Computed values

HSE06 predicts that Nb incorporated on the Al sublattice in sapphire (Al2O3) (charge 0, spin 1, about C3 symmetry, nucleus: Al with 6 O at 1.84 to 2.00 Å, 3.49 Å from the atom with the most spin, mean of 3 alike) (remark: the isotropic part lacks core polarization) has an isotropic component of the aluminum-27 hyperfine interaction of 7.74 MHz and an axial part b of the aluminum-27 hyperfine interaction (A∥ = A_iso + 2b) of 0.75 MHz.